methylated amorphous SiO2 (a model of SiOCH), with 2.8 Si-CH3 and 1.4 OH per nm², bis(ethylcyclopentadienyl)ruthenium adsorbed on a full inhibitor layer of butyl(dimethylamino)dimethylsilane (bound by SiMe2(nBu)(NMe2) + H* → SiC6H15* + C2H7N; 0.7 per nm²), 1.45 nm² cell by transition-state theory on rev-vdW-DF2//r²SCAN+rVV10 (remark: not checked against measurements; one patch of a glass that a learned potential made; the slab may have a lower form; with estimated vibrations) → lg(k_des/s⁻¹), molecular desorption, T = 150 °C 12.0